First-principles data

compound	system	method	remark	result
Ru(0001), with a quarter layer of O in hcp hollows (2×2)	Si atom (in ISi; bonded to I, and to O and Ru of the surface) of reacted SiI4 (split into ISi (on O and Ru) and 3 × I (on Ru)), coverage 0.99 per nm²	r2SCAN ΔSCF on r2SCAN+rVV10 geometries	not checked against measurements; other products may be lower	core-level Si 2p3/2 binding-energy shift (relative to Si bonded to 4 I in gaseous SiI4, after adding the adsorbate-free surface's work function) -3.37 eV; initial-state part of the Si 2p3/2 shift (relative to Si bonded to 4 I in gaseous SiI4, after adding the adsorbate-free surface's work function) -1.41 eV; final-state (screening) part of the Si 2p3/2 shift (relative to Si bonded to 4 I in gaseous SiI4, after adding the adsorbate-free surface's work function) -1.96 eV
am-InGaZnO4 with a surface OH concentration of 6.9 per nm²	Si atom (in SiH3; bonded to 3 H, and to O of the surface) of the adsorbed product of the step O-H* + SiH3(NiPr2) → O-SiH3* + HNiPr2, coverage 0.86 per nm²	HSE06 ΔSCF on r2SCAN+rVV10 geometries	not checked against measurements; one small patch, and a learned potential made the glass; the surface is metastable, as it has a lower form; the product may have lower forms	core-level Si 2p3/2 binding-energy shift (relative to Si bonded to 3 H and N in gaseous SiH3(NiPr2)) -0.34 eV
bare, unpassivated (0001) surface of the α polymorph of Al2O3	Si atom (bonded to 3 O of the surface) of reacted SiH2 (split into Si (on O) and 2 × H (on Al)), coverage 0.73 per nm²	PBEsol ΔSCF on r2SCAN+rVV10 geometries	not checked against measurements; other products may be lower	core-level Si 2p3/2 binding-energy shift (relative to Si bonded to 2 H in gaseous SiH2) -2.06 eV
clean (110)-oriented RuAl surface	Si atom (bonded to H and 3 Cl) of intact adsorbed SiHCl3, coverage 1.00 per nm²	r2SCAN ΔSCF on r2SCAN+rVV10 geometries	not checked against measurements; at best metastable, as a reacted form is lower	core-level Si 2p3/2 binding-energy shift (relative to Si bonded to H and 3 Cl in gaseous SiHCl3, after adding the adsorbate-free surface's work function) -1.78 eV; initial-state part of the Si 2p3/2 shift (relative to Si bonded to H and 3 Cl in gaseous SiHCl3, after adding the adsorbate-free surface's work function) 0.84 eV; final-state (screening) part of the Si 2p3/2 shift (relative to Si bonded to H and 3 Cl in gaseous SiHCl3, after adding the adsorbate-free surface's work function) -2.62 eV
amorphous SiO2 with 4.1 OH per nm²	Si atom (in C4H12NSi; bonded to N and 2 C, and to O of the surface) of the adsorbed product of the step O-H* + SiMe2(NMe2)2 → O-SiMe2(NMe2)* + HNMe2, coverage 0.69 per nm²	PBEsol ΔSCF on r2SCAN+rVV10 geometries	not checked against measurements; one small patch, and a learned potential made the glass; the surface is metastable, as it has a lower form; the product may have lower forms	core-level Si 2p3/2 binding-energy shift (relative to Si bonded to 2 N and 2 C in gaseous SiMe2(NMe2)2) 1.15 eV
bare Si(100), with buckled dimers (p(2×2))	Si atom (in Cl2HSi; bonded to H and 2 Cl, and to Si of the surface) of reacted SiHCl3 (split into Cl2HSi (on Si) and Cl (on Si)), coverage 0.85 per nm²	PBEsol ΔSCF on r2SCAN+rVV10 geometries	not checked against measurements; other products may be lower	core-level Si 2p3/2 binding-energy shift (relative to Si bonded to H and 3 Cl in gaseous SiHCl3) -2.77 eV
uncovered (111) face of copper	Si atom (in ClH2Si; bonded to 2 H and Cl, and to 3 Cu of the surface) of reacted SiH3Cl (split into ClH2Si (on Cu) and H (on Cu)), coverage 1.14 per nm²	RPBE ΔSCF on r2SCAN+rVV10 geometries	not checked against measurements; other products may be lower	core-level Si 2p3/2 binding-energy shift (relative to Si bonded to 3 H and Cl in gaseous SiH3Cl, after adding the adsorbate-free surface's work function) -3.08 eV
β-Si3N4(0001) with 6.0 NH2 and 6.0 NH per nm²	Si atom (bonded to 2 Cl, and to N of the surface) of intact adsorbed SiCl2, coverage 0.67 per nm²	PBEsol ΔSCF on r2SCAN+rVV10 geometries	not checked against measurements; at best metastable, as a reacted form is lower	core-level Si 2p3/2 binding-energy shift (relative to Si bonded to 2 Cl in gaseous SiCl2) -3.99 eV
hydroxylated monoclinic HfO2(-111), with 2.3 terminal OH and 2.3 bridging OH per nm²	Si atom (bonded to 4 O, and to 2 O of the surface) of intact adsorbed Si(OEt)4, coverage 0.76 per nm²	PBEsol ΔSCF on r2SCAN+rVV10 geometries	not checked against measurements	core-level Si 2p3/2 binding-energy shift (relative to Si bonded to 4 O in gaseous Si(OEt)4) -0.17 eV
bare, unpassivated NiSi(010) (space group No. 62, Pnma setting, b shortest)	Si atom (in ClH2Si; bonded to 2 H and Cl, and to Si of the surface) of reacted SiH2Cl2 (split into ClH2Si (on Ni and Si) and Cl (on Si)), coverage 0.89 per nm²	r2SCAN ΔSCF on r2SCAN+rVV10 geometries	not checked against measurements; the thin slab distorts; the surface is metastable, as it has a lower form; other products may be lower	core-level Si 2p3/2 binding-energy shift (relative to Si bonded to 2 H and 2 Cl in gaseous SiH2Cl2, after adding the adsorbate-free surface's work function) -3.43 eV; initial-state part of the Si 2p3/2 shift (relative to Si bonded to 2 H and 2 Cl in gaseous SiH2Cl2, after adding the adsorbate-free surface's work function) -0.73 eV; final-state (screening) part of the Si 2p3/2 shift (relative to Si bonded to 2 H and 2 Cl in gaseous SiH2Cl2, after adding the adsorbate-free surface's work function) -2.70 eV
clean (100)-oriented TiN surface	Si atom (in C3H9Si; bonded to 3 C, and to N of the surface) of the adsorbed product of the step SiMe3(NMe2) → SiMe3* + NMe2*, coverage 0.86 per nm²	r2SCAN ΔSCF on r2SCAN+rVV10 geometries	not checked against measurements; the product may have lower forms; the hole is probably overscreened in this small cell	core-level Si 2p3/2 binding-energy shift (relative to Si bonded to N and 3 C in gaseous SiMe3(NMe2), after adding the adsorbate-free surface's work function) -1.46 eV; final-state (screening) part of the Si 2p3/2 shift (relative to Si bonded to N and 3 C in gaseous SiMe3(NMe2), after adding the adsorbate-free surface's work function) -2.11 eV
clean Si-Co-Si trilayer-terminated CoSi2(111)	Si atom (bonded to H and 3 N) of intact adsorbed SiH(NMe2)3, coverage 0.91 per nm²	RPBE ΔSCF on r2SCAN+rVV10 geometries	not checked against measurements; at best metastable, as a reacted form is lower; the hole is probably overscreened in this small cell	core-level Si 2p3/2 binding-energy shift (relative to Si bonded to H and 3 N in gaseous SiH(NMe2)3, after adding the adsorbate-free surface's work function) 1.34 eV
uncovered (110) face of tungsten	Si atom (bonded to O and 3 C) of intact adsorbed SiMe3(OMe), coverage 0.88 per nm²	PBEsol ΔSCF on r2SCAN+rVV10 geometries	not checked against measurements; the hole is probably overscreened in this small cell	core-level Si 2p3/2 binding-energy shift (relative to Si bonded to O and 3 C in gaseous SiMe3(OMe), after adding the adsorbate-free surface's work function) 0.15 eV
uncovered (111) face of rhodium	Si atom (in ISi; bonded to I, and to 3 Rh of the surface) of reacted SiI4 (split into ISi (on Rh) and 3 × I (on Rh)), coverage 1.01 per nm²	PBEsol ΔSCF on r2SCAN+rVV10 geometries	not checked against measurements; other products may be lower	core-level Si 2p3/2 binding-energy shift (relative to Si bonded to 4 I in gaseous SiI4, after adding the adsorbate-free surface's work function) -3.86 eV